Calculated properties

| Compound | Space group | System | Theory | Remark | Result | measured |
|---|---|---|---|---|---|---|
| Ru4GeSi3 | R3 | on the lattice of Ni4GeSi3 | DFT (PBEsol) | doubtful: the gap is so narrow that the bands may be crossed or inverted | computed VBM–CBM gap 0.14 eV | - |
| Mg3ZnSi2O8 | R-3m | - | DFT (PBEsol) | doubtful | orientationally averaged effective hole mass (harmonic average) 1.373 m0 | - |
| cubic Ir$_3$Pt | No. 221 | - | r2SCAN meta-GGA | - | density of electronic states g(E) within roughly 0.2 eV on either side of the Fermi level 1.209 states/eV per atom; Voigt–Reuss–Hill shear modulus 184.0 GPa; Young's modulus (Voigt–Reuss–Hill average) 469.8 GPa; elastic constant C$_{11}$ 546.3 GPa; elastic constant C$_{12}$ 252.2 GPa; elastic constant C$_{44}$ 213.8 GPa | - |
| cubic BAl$_3$N$_4$ | No. 215 | - | HSE06 hybrid DFT | - | computed E$_g$ (direct) 4.653 eV | - |
| tetragonal SrZrO3 | I4/mcm | -3% uniaxial strain along [110] | DFT (PBE) | - | computed E$_g$ (direct) 3.603 eV | - |
| hcp elemental silver | - | - | GFN1-xTB (tight binding) | - | bulk modulus B$_0$ 113 GPa | Ag (fcc, Fm-3m): bulk modulus 100 GPa |
| tetragonal PZT 50/50 | No. 123 | - | WC | doubtful: it includes the strain energy of another functional's geometry | formation energy per atom -2.40 eV/atom | - |
| hexagonal actinium nitride | No. 186 | - | r2SCAN meta-GGA | - | mean atomic volume 25.0 Å³/atom | - |
| LiCaGaAs2 | P3m1 | - | PBE+D3 | doubtful | Voigt–Reuss–Hill shear modulus 33.04 GPa; Young's modulus (Voigt–Reuss–Hill average) 81.21 GPa; elastic constant C$_{11}$ 94.93 GPa; elastic constant C$_{12}$ 31.20 GPa; elastic constant C$_{13}$ 25.49 GPa; elastic constant C$_{33}$ 95.69 GPa | - |
| tetragonal HfZrSn$_2$O$_8$ | No. 82 | - | DFT (PBEsol) | - | formation energy per atom -2.63 eV/atom | - |
| monoclinic Cu$_4$Al$_3$ | No. 12 | -2% equibiaxial strain in (001) | DFT-LDA | - | density of electronic states g(E) within roughly 0.2 eV on either side of the Fermi level 0.251 states/eV per atom | - |
| HZO | - | 2D sheet, in-plane uniaxial ε = -1%, ⊥ shortest lattice translation | DFT (PBEsol) | - | computed E$_g$ (direct) 4.708 eV | - |